First-principles data

r2SCAN gives CoIr in I41/amd, no. 141 a net magnetization of 0.84 μ_B/atom.
TM gives MnNiSn in P63/mmc, no. 194 a net magnetization of 1.22 μ_B/atom.
rVV10 predicts that a freestanding sheet of MnS2 in R-3m, no. 166 (4 layers) has a net magnetization of 0.98 μ_B/atom.
r2SCAN predicts that NbVCrCo in I4/mmm (remark: doubtful) has a net magnetization of 0.29 μ_B/atom.
r2SCAN gives S4V3 (110) in C2/m, no. 12 (12.2 Å film) (remark: not the ground state; doubtful) a net magnetization of 0.50 μ_B/atom.
rVV10 gives InNi2Np2 (100) in P4/mbm, no. 127 (10.5 Å film) (remark: not the ground state) a net magnetization of 1.49 μ_B/atom.
r2SCAN predicts that a (001) surface slab of BiO6Pb2Ru (about 8 Å thick (on the ordered crystal's own axes), with Ba for the outermost Pb) has a net magnetization of 0.30 μ_B/atom.
PBEsol predicts that Na2O3U (010) in C2/m, no. 12 (15.3 Å film) has a net magnetization of 0.33 μ_B/atom.
v2-sregTM predicts that BaO4SrV in Cmcm, no. 63 has a net magnetization of 0.14 μ_B/atom.
vdW-DF2 predicts that a (100) film of EuTiO3Cl (about 9 Å thick, with Se for the outermost O) has a net magnetization of 1.00 μ_B/atom.
PBEsol predicts that FrVTe2 in C2/c has a net magnetization of 0.12 μ_B/atom.
PBEsol gives AlCrIn2O6 in R3, no. 146 a net magnetization of 0.30 μ_B/atom.
r2SCAN predicts that FeGaPt2 in I4/mmm, no. 139 has a net magnetization of 0.88 μ_B/atom.
PBEsol predicts that CuFe3Sc2 (10-10) in P63/mmc, no. 194 (4.2 Å film) has a net magnetization of 0.99 μ_B/atom.
r²SCAN+rVV10 gives a freestanding sheet of Br6ReTl2 in C2/m, no. 12 (1 layer) (remark: not the ground state) a net magnetization of 0.33 μ_B/atom.
GAM predicts that MnP2Rb2S6 (010) in P21/c, no. 14 (18.3 Å film) has a net magnetization of 0.45 μ_B/atom.
rev-vdW-DF2 predicts that Ag2F4RuS2 in C2/m, no. 12 has a net magnetization of 0.13 μ_B/atom.
PBEsol gives Co5MnTi4 (110) in P4/mmm, no. 123 (8.3 Å film) a net magnetization of 0.48 μ_B/atom.
LAK gives FeMg3O4 in Pm-3m, no. 221 a net magnetization of 0.50 μ_B/atom.
PBEsol predicts that Ag6Au2Mn (100) in C2/m, no. 12 (11.7 Å film) has a net magnetization of 0.46 μ_B/atom.
PBEsol gives CoCu2Pt in I4/mmm, no. 139 a net magnetization of 0.53 μ_B/atom.
r2SCAN gives a (10-10) surface slab of CoCuRu (about 9 Å thick, with Ni for the outermost Cu) a net magnetization of 0.97 μ_B/atom.
PBEsol predicts that PuRuB4 in Cmmm (remark: not the ground state) has a net magnetization of 0.75 μ_B/atom.
PBEsol+SOC gives Bi2Gd2O3S3 in Cm, no. 8 a net magnetization of 1.39 μ_B/atom.
HSE06 predicts that MgO3V (110) in Cmcm, no. 63 (4.7 Å film) has a net magnetization of 0.20 μ_B/atom.
HSE06 predicts that AmCl3 (10-10) in P63/m, no. 176 (12.7 Å film) has a net magnetization of 1.50 μ_B/atom.
vdW-DF-cx gives FeInRh2 (110) in Fm-3m, no. 225 (8.7 Å film) a net magnetization of 1.05 μ_B/atom.
HSEsol gives the (11-20) surface of UHg2 in P6/mmm (10.1 Å film) a net magnetization of 1.10 μ_B/atom.
r2SCAN gives Ba3IrO6 (010) in C2/m, no. 12 (12.0 Å film) (remark: not the ground state) a net magnetization of 0.30 μ_B/atom.
HSE06 predicts that Co2NiRh (11-20) in P3m1, no. 156 (7.7 Å film) has a net magnetization of 1.36 μ_B/atom.
optPBE-vdW predicts that the (11-20) surface of TaVCrC2 in R3m (8.9 Å film) has a net magnetization of 0.10 μ_B/atom.
r2SCAN gives Ag2AlMnS4 in C2, no. 5 a net magnetization of 0.50 μ_B/atom.